At the PBEsol level, Ag2Cu2O3 [No. 141] shows a spin polarisation near the Fermi level of 6.85 %. At the r2SCAN+D3(BJ) level, Hf3Se8V [No. 166] shows a spin polarisation near the Fermi level of 66.96 %. According to r2SCAN, GaCoF6 [R-3] (-0.75% uniaxial strain along [0001]) has a spin polarisation near the Fermi level of -100 %, a largest spin moment on one atom of 3.247 μB, an energy relative to the unstrained cell of 0.198 meV/atom and a uniaxial stress, positive in tension of -0.719 GPa. According to PBEsol, Ag5Eu4Sr [No. 123] has a spin polarisation near the Fermi level of 50.75 %, a shear modulus (Hill average) of 18.58 GPa, a Young's modulus (Hill average) of 48.51 GPa, an elastic constant C11 of 58.78 GPa, an elastic constant C12 of 33.37 GPa and an elastic constant C13 of 33.15 GPa. At the vdW-DF-C09 level, CrFe2S4 [No. 8] (remark: doubtful: the result may owe much to the strain of another method's geometry) shows a spin polarisation near the Fermi level of -50.27 % and a largest spin moment on one atom of 2.653 μB. At the r2SCAN level, VPd5 [Cmmm] (-1.6% biaxial strain in the (100) plane) shows a spin polarisation near the Fermi level of 48.21 %, a largest spin moment on one atom of 1.540 μB, an energy relative to the unstrained cell of 4.562 meV/atom and a mean in-plane stress, positive in tension of -3.293 GPa. According to PBEsol+U, GdLa6Se8 [No. 225] has a spin polarisation near the Fermi level of 6.35 % and a largest spin moment on one atom of 6.937 μB. At the rev-vdW-DF2 level, CrP2Se6 [R3] (remark: doubtful: the average over energy may be far from the value at the Fermi level itself, and can even change the other way) shows a spin polarisation near the Fermi level of 90.56 %. According to r2SCAN, Fe4Ni3 [No. 139] (remark: doubtful: two programs disagree under PBEsol) has a spin polarisation near the Fermi level of -65.79 %. At the PBEsol level, Co3Ga2Mn [No. 164] (uniaxial [1-100] strain of +2.4%, laterally clamped) (remark: doubtful) shows a spin polarisation near the Fermi level of 36.15 %. At the PBEsol level, Ge3MoRu4 [No. 139] (remark: doubtful) shows a spin polarisation near the Fermi level of 31.93 %. At the HISS level, ScMn2 [Fd-3m] shows a spin polarisation near the Fermi level of -45.49 %. According to HSE06, CaMn2P2 [No. 164] has a spin polarisation near the Fermi level of 29.35 % and a largest spin moment on one atom of 3.086 μB. At the PBEsol level, F6NiRh [No. 148] (remark: doubtful) shows a spin polarisation near the Fermi level of -66.61 %. At the HSE06+D3(BJ) level, Eu4PdCuZn2 [P-6m2] shows a spin polarisation near the Fermi level of 30.69 % and a largest spin moment on one atom of 7.058 μB. At the PBEsol level, Al3CeIn5Pd2 [No. 8] shows a spin polarisation near the Fermi level of 53.24 % and a largest spin moment on one atom of 0.857 μB. According to PBEsol, RbTiBr3 [P63/mmc] (-2.4% biaxial strain in the (11-20) plane, other dimensions held) (remark: doubtful) has a spin polarisation near the Fermi level of 71.60 %. According to PBEsol, Cl6CuNiRb2 [No. 164] ((0001) in-plane biaxial strain of +2%, no out-of-plane cell relaxation) has a spin polarisation near the Fermi level of -13.08 % and a largest spin moment on one atom of 1.294 μB. At the r2SCAN level, BaFeGeO6 [P312] shows a spin polarisation near the Fermi level of 76.29 % and a largest spin moment on one atom of 2.396 μB. According to PBEsol, Eu4OSb2 [No. 139] (+2.4% biaxial strain parallel to (001)) has a spin polarisation near the Fermi level of 98.31 %, a largest spin moment on one atom of 6.639 μB, an energy relative to the unstrained cell of 10.05 meV/atom and a mean in-plane stress, positive in tension of 2.539 GPa. According to HSE06, KNp2Te6 [No. 71] (+3% biaxial strain parallel to (001)) (remark: doubtful: the k-points may have missed a band edge, or a crossing of bands) has a spin polarisation near the Fermi level of 77.01 % and a largest spin moment on one atom of 3.608 μB. At the OFR2 level, Cl2F6Ru [No. 148] shows a spin polarisation near the Fermi level of 99.74 % and a largest spin moment on one atom of 1.724 μB. At the OFR2 level, CaLa2O6Rh [No. 148] shows a spin polarisation near the Fermi level of -92.34 % and a largest spin moment on one atom of 0.605 μB. According to LDA, AlCo3IrTi3 [No. 20] (remark: doubtful: the smearing may have much effect on the result) has a spin polarisation near the Fermi level of 5.16 % and a largest spin moment on one atom of 0.518 μB.